monoclinic Cs2Al2O3F2 in C2/m | r2SCAN | formation energy: -3.12 eV per atom
tetragonal MgRu3Si2 in P4/mmm, recoil-free γ-ray resonance absorption by ruthenium-99 | r2SCAN | ⟨δ⟩ relative to Ru metal: -0.42 mm/s